Calculated properties

* α-TeO2 (P4_12_12, No. 92), point defect Se_O: DD-RSH-CAM nearest-neighbour Se–Te distance, charge state -2 2.45 Å, off-centre displacement of the Se atom at charge -2 0.42 Å